We ran MACE-MPA-0 (machine-learned potential) on Bi2FeInO6 [R3] and found that its bulk modulus K is 95 GPa.